Calculated properties

MoOCl₃F + HF → MoOCl₂F₂ + HCl (gas-phase protonolysis) / ωB97X-D3(BJ) / length of the new molybdenum–fluorine bond in the first reaction product: 1.84 Å / Mayer bond order of the new Mo-F bond in the first product: 0.92 / first product's Hirshfeld charge on molybdenum: 0.96 e / distance between the newly bonded H and Cl atoms in the second product: 1.28 Å / H–Cl Mayer bond order in the second product (new bond): 0.99
homogeneous gas-phase silylation step MoOF₄ + SiHCl₃ → MoO(SiCl₃)F₃ + HF / ωB97X-D3(BJ) / length of the reacting Mo–F bond in the first reactant: 1.84 Å / Mayer bond order of the reacting Mo-F bond in the first reactant: 0.90 / Hirshfeld charge q_Mo in reactant 1: 1.13 e / length of the reacting H–Si bond in the second reactant: 1.47 Å / Mayer's bond order for the reacting hydrogen-silicon bond in the second-listed reactant: 0.94